{"formula": "Cs₆Sn₂Bi₃Sb₃", "sg": "P1, No. 1", "xc": "r2SCAN meta-GGA", "theoretical density [g/cc]": 5.124, "average nearest-neighbor distance ⟨d_NN⟩ [Å]": 3.367, "lattice parameter along the a axis [Å]": 8.887, "unit-cell parameter b [Å]": 8.887, "c lattice constant [Å]": 9.838, "average nearest-neighbor distance around Sb (CN = 2) [Å]": 2.946}
{"formula": "Cd2Ta2O7", "sg": "C2/m", "xc": "r2SCAN meta-GGA", "theoretical density [g/cc]": 6.764, "average nearest-neighbor distance ⟨d_NN⟩ [Å]": 1.936, "lattice parameter along the a axis [Å]": 6.748, "unit-cell parameter b [Å]": 9.414, "c lattice constant [Å]": 5.488, "angle β between the conventional lattice vectors a and c [deg]": 100.2}
{"formula": "ordered Al₀.₆₂₅Ga₀.₃₇₅As₀.₇₅Sb₀.₂₅", "sg": "Cm, No. 8", "xc": "HSE06 hybrid DFT", "theoretical density [g/cc]": 4.418, "average nearest-neighbor distance ⟨d_NN⟩ [Å]": 2.480, "lattice parameter along the a axis [Å]": 13.46, "unit-cell parameter b [Å]": 8.175, "c lattice constant [Å]": 9.768, "angle β between the conventional lattice vectors a and c [deg]": 133.5}
{"formula": "Hf₂ZrS₃Se₃", "sg": "Cm, No. 8", "xc": "HSE06+D3", "theoretical density [g/cc]": 5.904, "average nearest-neighbor distance ⟨d_NN⟩ [Å]": 2.573, "lattice parameter along the a axis [Å]": 13.92, "unit-cell parameter b [Å]": 3.687, "c lattice constant [Å]": 8.972, "angle β between the conventional lattice vectors a and c [deg]": 107.3}